Computed values

LAK on r2SCAN geometries run on InGaZnO4 in a low-density amorphous state at 5.24 g/cm³, O atom (bonded to 2 In and 2 Zn; 3.78 Å from the defect) at interstitial H (charge -1; as H on metal; nearest metals Zn at 1.6 Å, Zn at 2.6 Å, Ga at 2.7 Å, Zn at 3.1 Å and In at 3.1 Å) (remark: such values missed their lab check; a learned potential made the glass; usually not the lowest form at this charge) finished: ¹⁷O NMR quadrupolar coupling parameter C_Q = 2.12 MHz